Calculated properties

| Formula | Symmetry | Method | Formation energy [eV/atom] |
|---|---|---|---|
| CoRhZnSn | F-43m | r²SCAN | -0.23 |
| BaCeAu2Sn2 | P-3m1 | r²SCAN | -0.85 |
| Pd2Zn | P2/m | r²SCAN | -0.45 |
| Fr3Cu3As2 (francium copper arsenide) | R-3m | r2SCAN+rVV10 | -0.31 |
| BaAg2ZrF8 (barium silver zirconium fluoride) | P2/m | r²SCAN | -3.08 |
| Y2OS | P4/nmm | r²SCAN | -2.68 |
| Br1 Cl5 Tl2 V1 | Imm2 | r2SCAN+U+rVV10 | -1.22 |
| intermetallic Fe4Al | I4/m | r²SCAN | -0.09 |
| BaPd4Si12 (barium palladium silicide) | Im-3 | r²SCAN | -0.16 |
| Br2 Cs1 S1 | C2 | r2SCAN+rVV10 | -1.00 |
| intermetallic La2Mg4CoCu | Amm2 | r²SCAN | -0.09 |
| C3 Nb4 S1 | P63/mmc | r²SCAN | -0.78 |
| Cs3KMg2I8 | P-3m1 | r2SCAN+rVV10 | -1.49 |
| SrCa3Pd2 | C2/m | r2SCAN+rVV10 | -0.46 |
| YNi2GaSi (yttrium nickel gallium silicide) | P4/nmm | r²SCAN | -0.77 |
| PdPt9Sn2 | P4/mmm | r²SCAN | -0.24 |
| Ca2AgGa3Ge4 | P-4m2 | r²SCAN | -0.27 |
| SrLaC4 (strontium lanthanum carbide) | C2/m | r²SCAN | -0.21 |
| intermetallic La2Pd2Pb | P4/mbm | r²SCAN | -0.91 |
| intermetallic MnPt9Ga2 | P4/mmm | r²SCAN | -0.47 |
| Ba2MnNbO6 (barium manganese niobium oxide) | Pnma | r2SCAN+U | -3.01 |
| intermetallic YNi3Zn2 | Cmmm | r²SCAN | -0.39 |
| AsOCl (arsenic(III) oxychloride) | P21/c | r2SCAN+rVV10 | -1.13 |
| intermetallic BaCaMg2In2 | P-3m1 | r²SCAN | -0.42 |
| BaAgAs (barium silver arsenide) | I41md | r2SCAN+rVV10 | -0.91 |
| Hf2PtAs (hafnium platinum arsenide) | P21/m | r²SCAN | -1.08 |
| FrTi2Cl7 (francium titanium chloride) | P21/m | r2SCAN+U+rVV10 | -2.02 |
| Ba2 Bi1 O6 Te1 | Fm-3m | r²SCAN | -1.99 |
| In1 K1 P2 S7 | C2 | r2SCAN+rVV10 | -0.64 |
| PaPt2Al | P63/mmc | r²SCAN | -1.11 |
| Cu2PuO6 | P-1 | r2SCAN+U+rVV10 | -1.41 |
| Nd4 S12 Si3 | R3c | r²SCAN | -1.65 |